First-principles data

Task: estimate the PET-MAD (a learned potential) result for the oxygen left on a one-atom-thick platinum overlayer on the (111) face of iridium by an exposure of 1000 L to O2 at 450 K.
Answer: E_ads of the last O atoms -1.02 eV and average O adsorption energy -1.41 eV

Task: estimate the r²SCAN (VASP, runs: 64) result for oxygen on Mo(110), after 56 L of O2 at 300 K.
Answer: E_ads of the last O atoms -3.79 eV and average O adsorption energy -4.10 eV

Task: estimate the the mean of r²SCAN and BEEF-vdW result for the O/V(110) system after a total O2 exposure of 100 L at T = 350 K (remark: a bulk oxide is more stable).
Answer: E_ads of the last O atoms -2.47 eV and average O adsorption energy -4.30 eV

Task: estimate the r²SCAN (VASP) result for the O/Ti(0001) system after a total O2 exposure of 36.5 L at T = 300 K.
Answer: E_ads of the last O atoms -5.80 eV and average O adsorption energy -6.19 eV